Simulation summary

[r²SCAN+rVV10 on rescaled r²SCAN geometries] trimolybdenum silicide (Pm-3n), chlorine trapped by the molybdenum vacancy, Cl next to 6 Mo and 3 Si (remark: not checked against measurements): interstitial Cl–vacancy binding energy without zero-point correction (positive = attractive) = 5.97 eV, zero-point-corrected vacancy binding energy E_bind of interstitial Cl (ZPE from r2SCAN, positive when binding is favorable) = 5.99 eV
[RPBE on rescaled r²SCAN geometries] Nb2N (P-31m), Cl trapped at a vacancy of Nb, Cl next to 5 Nb and 4 N (remark: not checked against measurements; the lowest interstitial has a host atom off its site, which may take a high barrier to reach; in the undisturbed crystal it would dissolve less, bind to vacancies more strongly and perhaps move faster): interstitial Cl–vacancy binding energy without zero-point correction (positive = attractive) = 3.61 eV, zero-point-corrected vacancy binding energy E_bind of interstitial Cl (ZPE from r2SCAN, positive when binding is favorable) = 3.63 eV